Calculated properties

Calculations on InAlO3 in Cm with MACE-MPA-0 (machine-learned potential) yield a V/N of 11.8 Å^3/atom.

Calculations on FePtNi2 in P-6m2 (+1.2% uniaxial strain along [1-100]) with EAM (force field) yield a V/N of 11.9 Å^3/atom.